DFT results

Crystal; Symmetry; Case; Method; Remark; Substitution energy [eV]
Hf2Ge; I4/mcm; Sc(Hf), 1 in 16; r²SCAN+SOC; doubtful: it includes the strain energy of another functional's geometry; 0.23
CaZn3Ga; I4mm; Li(Ga), 1 in 5; HSE; doubtful: it includes the strain energy of another functional's geometry; 0.88
Sc4Pt3Ag; R-3m; Ti substituting for Sc (8-fold site), 1 in 16; r²SCAN; -; 0.88
ordered Ge6.5Si0.5C; P1; Sb(Ge) (site 2 of 13), 1 in 26; HSE; -; 0.40
LaAu6Si2; P4/mmm; In(Si), 1 in 8; GGA-PBEsol; -; 0.72
Ge5Si; R32; C(Si), 1 in 8; LDA; doubtful: it includes the strain energy of another functional's geometry; 2.00
ordered Si0.5Ge0.5; P-4m2; C(Ge) (next to 2 Ge and 2 Si), 1 in 32; PET-MAD-S 1.6 (machine-learned potential); -; 1.77
Bi2Te3-type In2Te3; R-3m; Nb substituting for In, 1 in 14; LDA; doubtful: it includes the strain energy of another functional's geometry; 0.23